Calculated properties

## Al4Pu4O11 [Pm]
r²SCAN results
m*h,a: 0.98 m_0
effective hole mass along the crystallographic c axis: 2.8 m_0
b-axis hole mass mh,b: 5.5 m_0

## monoclinic Ni₃Sb₂Se₂ [C2/m]
r²SCAN results
Fermi-level density of states: 0.60 per eV per atom

## orthorhombic TbTeI [Pmmn]
r2SCAN+rVV10 shifted to the HSE06 gap results
remark: 4f levels left out
theoretical E_onset − Eg: 0.76 eV
absorption threshold for vertical transitions at α = 10 μm⁻¹: 2.94 eV
α at 589 nm (direct transitions only): 0.00 per μm
limiting efficiency of a 0.5-micrometre-thick solar cell based on the direct absorption spectrum: 6.2 %

## orthorhombic ZnZr₆N₄ [Cmcm]
r²SCAN results
mean Zn Bader volume: 23.0 Å3
mean Zr Bader volume: 13.8 Å3
mean N Bader volume: 12.8 Å3

## Ti2MoRu [P4/mmm]
r²SCAN results
mean Ti Bader volume: 9.8 Å3
mean Mo Bader volume: 19.4 Å3
mean Ru Bader volume: 20.9 Å3

## orthorhombic V₃IrN [Cmcm]
r²SCAN results
bare plasma frequency ωpl: 2.40 eV
root mean square (RMS) electron velocity on the Fermi surface: 1.92 ×10⁵ m/s
resistivity–mean free path product (ρλ): 18.2 ×10⁻¹⁶ Ω m²
minimum plasma energy ħω_p: 1.73 eV
ωp,max: 2.97 eV
product of bulk resistivity and mean free path (ρ0λ) along the optimal axis: 13.4 ×10⁻¹⁶ Ω m²

## orthorhombic SrCu₂GaAl [Imm2]
r²SCAN results
volume-normalised absorption cross-section of a small spherical particle in water over 400–700 nm: 22 μm²/μm³
volume-normalised absorption cross-section of a small spherical particle in water over 700–1350 nm: 4.9 μm²/μm³

## orthorhombic Al₂S₃ [Fddd]
r²SCAN results
energy separation between the two highest valence bands: 0.00 eV

## TlYMgCl6 [P-31c]
r2SCAN+rVV10 results
me* in the ab plane: 3.0 m_0
me* along c: 3.3 m_0

## Nd2Mn3Cu9P7 [P-6]
r²SCAN results
nearest-neighbour Cu–P distance: 2.33 Å
nearest-neighbour Mn–P distance: 2.47 Å
nearest-neighbour Nd–P distance: 2.96 Å

## orthorhombic Sc₃TaCo₄ [Pmmm]
r²SCAN results
n(Sc 3d) per atom summed over filled states: 2.0
barycentre of the filled part of the Sc 3d band referenced to the Fermi energy: -1.94 eV
n(Ta 5d) per atom summed over filled states: 4.1
barycentre of the filled part of the Ta 5d band referenced to the Fermi energy: -2.76 eV
n(Co 3d) per atom summed over filled states: 7.8
barycentre of the filled part of the Co 3d band referenced to the Fermi energy: -2.07 eV

## tetragonal CaGe₃ [I4/mmm]
r²SCAN results
ħω_p (intraband, unscreened): 4.82 eV
smallest principal Drude plasma energy ħω_p: 3.50 eV
lowest bulk plasmon energy: 15.46 eV
Q_LSP (−ε′/ε″) at 633 nm: 0.66
percentage of solar radiation absorbed by an opaque slab: 30 %
T_lum (film thickness 10 nm): 23 %

## hexagonal Nb₃Mn₃Ge₂Si [P6̄2m]
r²SCAN results
shear modulus G: 101 GPa
elastic modulus (E): 250 GPa
Poisson ratio: 0.24
density ρ: 7.55 g/cc
incompressibility K: 159 GPa
Ranganathan–Ostoja-Starzewski anisotropy index: 0.34

## trigonal KPbVBr₆ [P3̄1c]
r2SCAN+U+rVV10 results
vanadium site moment: 1.86 μ_B

## orthorhombic FrAgS [Cmcm]
r2SCAN+rVV10 results
energy separation between the two highest valence bands: 0.66 eV

## monoclinic Na₃YNp₂Se₆ [C2/m]
r2SCAN+rVV10 results
effective density of states for holes at T = 300 K: 2.2e+19 cm⁻³
splitting between the top valence band and the next same-spin band: 0.10 eV
energy distance to the opposite-spin VBM: 1.63 eV

## orthorhombic Sr₂CaAu [Cmcm]
r²SCAN results
mean Sr Bader volume: 28.6 Å3
mean Ca Bader volume: 37.7 Å3
mean Au Bader volume: 59.4 Å3

## orthorhombic Gd₅Bi₃ [Pnma]
r2SCAN+rVV10 results
theoretical SOC-corrected band gap: 0.00 eV

## tetragonal TiAgZn₆ [P4/mmm]
r²SCAN results
cell volume per atom: 14.7 A^3/atom

## rhombohedral BaSr₃Pd₈ [R3m]
r²SCAN results
stiffness coefficient c11: 137 GPa
stiffness coefficient c12: 66.8 GPa
stiffness coefficient c13: 61.1 GPa
stiffness coefficient c33: 142 GPa
stiffness coefficient c44: 29.3 GPa
stiffness coefficient c14: -7.8 GPa

## monoclinic Y₆Ge₂SiTe₃ [C2/m]
r2SCAN+rVV10 results
n(Y 4d) per atom summed over filled states: 2.0
barycentre of the filled part of the Y 4d band referenced to the Fermi energy: -2.37 eV
n(Ge 4s) per atom summed over filled states: 1.4
barycentre of the filled part of the Ge 4s band referenced to the Fermi energy: -7.79 eV
n(Ge 4p) per atom summed over filled states: 3.3
barycentre of the filled part of the Ge 4p band referenced to the Fermi energy: -1.32 eV

## LaTi2Zn9 [R-3m]
r²SCAN results
magnitude of the Ti quadrupole coupling constant: 1.00 MHz
highest zero-field quadrupole resonance frequency of the Ti nuclei: 0.215 MHz

## monoclinic C₁₆H₁₂CdN₂O₈ [P2/c]
HSE06 results
theoretical smallest direct gap: 3.95 eV
theoretical SOC-corrected band gap: 3.95 eV

## tetragonal TlAg₂CuF₈ [I4̄]
r²SCAN results
electron density-of-states effective mass: 20 m_0
effective density of states in the conduction band at 300 K: 2.2e+21 cm⁻³
gap to the next-higher conduction band in the same spin channel: 1.03 eV
exchange splitting between the conduction band minima of the two spin channels: 1.02 eV
mh*: 5.7 m_0
valence-band density-of-states effective mass: 8.9 m_0

## monoclinic Ba₂VBr₆ [P2₁/c]
r2SCAN+U+rVV10 results
electron density-of-states effective mass: 11 m_0
effective density of states in the conduction band at 300 K: 8.7e+20 cm⁻³
gap to the next-higher conduction band in the same spin channel: 0.10 eV
valence-band density-of-states effective mass: 21 m_0
effective density of states for holes at T = 300 K: 2.5e+21 cm⁻³
splitting between the top valence band and the next same-spin band: 0.01 eV

## Fe3Rh [P4/mmm]
r²SCAN results
first-neighbor distance r(Fe–Fe): 2.54 Å
nearest-neighbour Fe–Rh distance: 2.54 Å

## BaPuS3 [Pnma]
HSE06 results
theoretical smallest direct gap: 1.63 eV

## monoclinic Rb₄HgF₇ [C2/m]
r²SCAN results
formation energy relative to the convex hull: 10 meV per atom
cohesive energy per atom: 3.20 eV atom⁻¹
density ρ: 4.54 g/cc
formation energy E_f calculated with spin–orbit coupling (SOC): -2.404 eV atom⁻¹

## Ca3Zn11 [Immm]
r²SCAN results
shear modulus G: 31.7 GPa
elastic modulus (E): 81.3 GPa
Poisson ratio: 0.28
density ρ: 5.52 g/cc
incompressibility K: 62.3 GPa
Ranganathan–Ostoja-Starzewski anisotropy index: 0.96

## orthorhombic LiEuAs [Pnma]
r²SCAN results
B/G: 1.33
longitudinal elastic wave velocity (vl): 3.83 km s⁻¹
sound velocity vT (shear mode): 2.34 km s⁻¹
average acoustic velocity: 2.59 km s⁻¹
Debye temperature: 275 K
κL,min: 0.61 W m⁻¹ K⁻¹

## Mn7GeN2 [P4/mmm]
r²SCAN results
remark: metallic, and in good metals electrons carry most of the heat
B/G: 1.66
longitudinal elastic wave velocity (vl): 5.54 km s⁻¹
sound velocity vT (shear mode): 3.20 km s⁻¹
average acoustic velocity: 3.55 km s⁻¹
Debye temperature: 454 K
κL,min: 1.2 W m⁻¹ K⁻¹

## L12 TiAl₃ [Pm3̄m]
r²SCAN results
mean Ti Bader volume: 12.2 Å3
mean Al Bader volume: 16.6 Å3